DFT results

At the r²SCAN level, LaPt2CdIn [I-4m2] shows a net moment of 0.00 μB per atom.

At the GGA-PBEsol level, FeNiP2 [P21/m] shows a net moment of 0.00 μB per atom.

At the r²SCAN level, FeB-type HfB shows a net moment of 0.00 μB per atom.

At the r²SCAN level, ThFe2Si2 [I4/mmm] shows a net moment of 0.00 μB per atom.